Calculated properties

With PBEsol+D3(BJ), we obtain for S1 Se2 Te1 Zn4 (P3m1) (biaxial ε∥ = +2.4%, (0001) plane) a hole conductivity effective mass (directional harmonic mean) of 0.275 m0, an energy relative to the unstrained structure of 9.345 meV per atom and a mean in-plane stress (negative in compression) of 2.964 GPa. Calculations on Ba2ZrTiSe6 (Pmm2) with LDA (remark: doubtful) yield an electronic density of states near the Fermi level (within about 0.2 eV) of 0.127 states/eV per atom. With LDA, we obtain for Al3 In1 N4 (I4/mmm) (lattice parameters set to Sc3InN4 values) (remark: doubtful) an average electron effective mass of 0.28 m0. With HSE06, we obtain for a sheet of Se1 Te1 W1 an E_vac − E_VBM of 5.18 eV. Calculations on B2 ScAl (Pm-3m) with PBE (remark: without LO-TO splitting) yield a highest phonon wavenumber at q = 0 (without LO–TO splitting) of 279 1/cm. With WC, we obtain for Co4 Fe1 Mn1 Ni2 (P3m1) (ε_biax = +2% in the (0001) plane, all other strains zero) an electronic density of states near the Fermi level (within about 0.2 eV) of 1.124 states/eV per atom, a spin polarisation in the vicinity of the Fermi level of -34.89 % and a max. atomic spin moment ms of 2.517 μB. With MACE-MPA-0+D3(BJ) (machine-learned potential), we obtain for Cd4Zn4STe7 (Cm) (-2% biaxial strain in the (100) plane) an energy relative to the unstrained structure of 4.067 meV per atom and a mean in-plane stress (negative in compression) of -1.085 GPa. With r2SCAN, we obtain for In6P5As (C222) a volume of 26.2 A^3/atom. Calculations on Ge2 Sb1 Sc1 Te5 (P3m1) (biaxial ε∥ = -2.4%, (0001) plane) with rev-vdW-DF2 yield a cell parameter a of 4.113 Å, a lattice parameter c of 17.39 Å, a volumetric mass density of 6.192 g cm⁻³, an average nearest-neighbor distance of 2.907 Å, a minimum first-shell distance around Ge of 2.878 Å and a longest Ge–neighbour distance in the first coordination sphere of 3.066 Å. Calculations on Ga1 In1 N2 (P3m1) with PET-OMAD-S (machine-learned potential) yield an elastic stiffness coefficient c44 of 55.57 GPa, an isotropic Poisson ratio (VRH) of 0.305, a Vickers hardness (empirical model) of 10.12 GPa, a longitudinal wave speed cL in a polycrystal of 6.032 km/s, a polycrystalline shear wave velocity of 3.195 km/s and a Debye temperature ΘD from the average sound velocity of 447.2 K. Calculations on Al2 As1 Sb1 (P3m1) with PBE yield a modulus of rigidity (Hill average) of 32.16 GPa, an aggregate Young's modulus Y (VRH) of 81.00 GPa, an elastic stiffness coefficient c11 of 102.5 GPa, an elastic stiffness coefficient c12 of 36.44 GPa and an elastic stiffness coefficient c13 of 26.63 GPa. Calculations on Co3 Ga1 Ge1 Mn3 (P4mm) (uniaxially strained by +2% along [001]) with PW91 yield an electronic density of states near the Fermi level (within about 0.2 eV) of 0.869 states/eV per atom, a spin polarisation in the vicinity of the Fermi level of 5.16 % and a max. atomic spin moment ms of 2.177 μB.